Simulation summary

compound	symmetry	case	theory	remark	conduction-band effective mass [m₀]
scheelite-type BaMoO4	I41/a	-3% uniaxial strain along [100]	r2SCAN	doubtful	2.53